Calculations on NaLiTaNbO6 (C2, monoclinic) with SCAN (remark: doubtful: it includes the strain energy of another functional's geometry) yield an enthalpy of mixing ΔH_mix from the C2 end members Li2TaNbO6 and Na2TaNbO6 of -1.059 meV/atom.